Calculated properties

We ran r2SCAN on a lead atom occupying an aluminum lattice site (12-fold site) in Al5RhCa (P4/mmm) (1 in 20) and found that its density of electronic states g(E) within roughly 0.4 eV on either side of the Fermi level is 0.304 states/eV per atom.
We ran r2SCAN on a gallium atom occupying a germanium lattice site in Mg6SrGe2 (P4/mmm) (1 in 8) and found that its density of electronic states g(E) within roughly 0.4 eV on either side of the Fermi level is 0.305 states/eV per atom.
We ran WC on neutral antisite titanium on the hafnium sublattice in TiHfN2 (P63/mmc) (32-atom cell) and found that its density of electronic states g(E) within roughly 0.4 eV on either side of the Fermi level is 0.203 states/eV per atom.
We ran optB88-vdW on a selenium atom occupying an oxygen lattice site in Zr3O (P6322) (1 in 6) and found that its density of electronic states g(E) within roughly 0.4 eV on either side of the Fermi level is 0.741 states/eV per atom.
We ran HISS on a neutral Si-on-Ge antisite (site 5 of 6) in Ge6Si5C (Pm) (72-atom cell) and found that its density of electronic states g(E) within roughly 0.4 eV on either side of the Fermi level is 0.014 states/eV per atom.
When a neutral vacant nitrogen site (site 1 of 4) in Zr8CN7 (P4/mmm) (32-atom cell) is calculated with PBEsol, the density of electronic states g(E) within roughly 0.4 eV on either side of the Fermi level is 0.343 states/eV per atom.
When an oxygen atom occupying a carbon lattice site in AlTi3C (Pm-3m) (1 in 8) is calculated with HSE06, the density of electronic states g(E) within roughly 0.4 eV on either side of the Fermi level is 0.519 states/eV per atom.
When a neutral N interstitial in TiVGe (I4/mmm) (30-atom cell) is calculated with r²SCAN-L, the density of electronic states g(E) within roughly 0.4 eV on either side of the Fermi level is 0.546 states/eV per atom.
When Au substituting for Rh in ZrRhP (Pnma) (1 in 8) is calculated with LDA, the density of electronic states g(E) within roughly 0.4 eV on either side of the Fermi level is 0.417 states/eV per atom.
When a neutral Nb vacancy in Ta4Nb (I4/m) (25-atom cell) is calculated with r²SCAN+SOC, the density of electronic states g(E) within roughly 0.4 eV on either side of the Fermi level is 1.232 states/eV per atom.
We ran r²SCAN+SOC on Y4PtAl3 (Pmm2) and found that its density of electronic states g(E) within roughly 0.4 eV on either side of the Fermi level is 0.762 states/eV per atom.
When a manganese atom occupying an iridium lattice site (site 2 of 2) in Ir2Ru3 (P-6m2) (25% Mn) is calculated with AM05, the density of electronic states g(E) within roughly 0.4 eV on either side of the Fermi level is 0.917 states/eV per atom.
When Pd4Ni5 (I4/mmm) is calculated with v2-sregTM, the density of electronic states g(E) within roughly 0.4 eV on either side of the Fermi level is 1.157 states/eV per atom, the degree of spin polarisation around E_F is -67.85 % and the largest local spin magnetic moment μ_spin is 0.888 μB.
We ran HSE06 on a nickel atom occupying a zinc lattice site in Zn2Ca2Sr (I4/mmm) (25% Ni) and found that its density of electronic states g(E) within roughly 0.4 eV on either side of the Fermi level is 0.683 states/eV per atom.
When a bismuth atom occupying an antimony lattice site in Sc2AsSb (P63/mmc) (1 in 8) is calculated with BEEF-vdW (remark: doubtful), the density of electronic states g(E) within roughly 0.4 eV on either side of the Fermi level is 0.273 states/eV per atom.
We ran r²SCAN+D3(BJ)-ATM on an oxygen atom occupying a selenium lattice site in 2H-NbSe2 (1 in 16) (remark: doubtful: the cells may differ in a second way, such as a distortion that only some of them made, so their differences needn't come from the stated change) and found that its density of electronic states g(E) within roughly 0.4 eV on either side of the Fermi level is 0.642 states/eV per atom.
When a gallium atom occupying a germanium lattice site in Al4Y3Ge2 (P31m) (1 in 6) is calculated with r²SCAN+SOC, the density of electronic states g(E) within roughly 0.4 eV on either side of the Fermi level is 0.398 states/eV per atom.
When Zr substituting for Ti (site 2 of 2) in Ti8GaC4 (I4/m) (12.5% Zr) is calculated with MS0, the density of electronic states g(E) within roughly 0.4 eV on either side of the Fermi level is 0.551 states/eV per atom.
We ran r2SCAN on neutral antisite tin on the rhodium sublattice (10-fold site) in SnRhHf (P-62c) (36-atom cell) and found that its density of electronic states g(E) within roughly 0.4 eV on either side of the Fermi level is 0.361 states/eV per atom.
We ran HSEsol on a scandium atom occupying a calcium lattice site in Pt3RhCa2Si4 (C222) (1 in 6) and found that its density of electronic states g(E) within roughly 0.4 eV on either side of the Fermi level is 0.271 states/eV per atom.
We ran optB88-vdW on a silicon atom occupying a gallium lattice site in GaInAg2Ca4 (R-3m) (1 in 4) and found that its density of electronic states g(E) within roughly 0.4 eV on either side of the Fermi level is 0.618 states/eV per atom.
We ran r²SCAN+SOC on a neutral vacant tantalum site in Mo4W3Ta (Pmmm) (32-atom cell) and found that its density of electronic states g(E) within roughly 0.4 eV on either side of the Fermi level is 0.535 states/eV per atom.
When a neutral C-on-Al antisite in TiMoAlC (P63mc) (32-atom cell) is calculated with vdW-DF3-opt2, the density of electronic states g(E) within roughly 0.4 eV on either side of the Fermi level is 0.469 states/eV per atom.
When the (001) surface of TaIr (Pmma) (14.4 Å film) is calculated with HSE06, the density of electronic states g(E) within roughly 0.4 eV on either side of the Fermi level is 0.618 states/eV per atom.